Calculated properties

Q: What does DFT (r2SCAN) give for B1 barium oxide?
A: The mean atomic volume is 21.3 Å^3/atom.

Task: estimate the hybrid DFT (HSE06) result for Sc2Pb in P63/mmc.
Answer: mean atomic volume 23.4 Å^3/atom